Simulation summary

1. ReCoOs2 in Pmmn: r²SCAN formation energy 0.01 eV per atom
2. rock-salt BaTe in Fm-3m, no. 225: r2SCAN+rVV10 formation energy -2.11 eV per atom [measured: formation enthalpy = -64.4 kcal/mol, or -1.4 eV/atom (298 K)]
3. rhombohedral CuVO$_3$ in R3c, no. 161: r2SCANh formation energy -1.84 eV per atom
4. hexagonal Mg$_2$RhSi in P6$_3$/mmc, no. 194: r²SCAN formation energy -0.59 eV per atom
5. monoclinic Tl$_4$Ti$_3$S$_{14}$ in C2/c, no. 15: r2SCAN+rVV10 formation energy -0.81 eV per atom
6. monoclinic Co$_2$Rh in C2/m, no. 12: r²SCAN formation energy -0.01 eV per atom
7. monoclinic Sc$_2$CoSi$_2$ in C2/m, no. 12: r²SCAN formation energy -0.82 eV per atom
8. monoclinic Rb$_2$NaLiCa$_4$I$_{12}$ in C2/m, no. 12: r²SCAN formation energy -1.74 eV per atom
9. tetragonal RbBaZrNbO$_6$ in P4$_2$/mmc, no. 131: r²SCAN formation energy -3.17 eV per atom
10. cubic PdAuBe$_2$ in Fm-3m, no. 225: r²SCAN formation energy -0.34 eV per atom
11. hexagonal ZnTi$_4$N$_3$ in P6$_3$/mmc, no. 194: r²SCAN formation energy -1.55 eV per atom
12. SrIr3O6 in C2/m: HSE06 formation energy -1.14 eV per atom